According to PBEsol ΔSCF on r²SCAN+rVV10 geometries, a surface Ti atom (bonded to 5 N, and to Cl of the adsorbate; 0.1 Å below the adsorbate-free surface's top heavy atom; one of 4 alike) beside the adsorbed product of the step Si2Cl6 → SiCl3* + SiCl3* (SiCl3 = trichlorosilyl) on bare (100) face of TiN (at a coverage of 0.86/nm²) (remark: its lab check passed, but had no case like this; its calibration, in a metal, may not carry over; the product may have lower forms) has a core-level Ti 2p3/2 binding energy (from the Fermi level, calibrated to one measured line) of 454.93 eV.
According to r²SCAN ΔSCF on r²SCAN+rVV10 geometries, a surface Ti atom (bonded to 5 O, and to N of the adsorbate; 0.6 Å below the adsorbate-free surface's top heavy atom) beside intact adsorbed SiMe3(NMe2) on bare (101) surface of anatase TiO<sub>2</sub> (at a coverage of 0.86/nm²) (remark: its lab check passed, but had no case like this; its calibration, in a metal, may not carry over; less sure, as electrons probably drifted into a level that the hole pulls down; less sure for a transition metal in a compound) has a core-level Ti 2p3/2 binding energy (from the vacuum level of the adsorbate-free surface, calibrated to one measured line) of 463.34 eV.